First-principles data

K₄Nb₂O₇ in C2/m, (20-1) surface plane by r2SCAN meta-GGA (remark: may be polar) -> surface energy 0.51 J/m2